{"compound": "Sn2Sb2O5", "space_group": "P-3m1", "method": "rVV10", "enthalpy of formation [eV/atom]": -1.0}
{"compound": "HfMoSe5", "space_group": "I4mm, No. 107", "method": "DFT-PBE", "enthalpy of formation [eV/atom]": -0.2}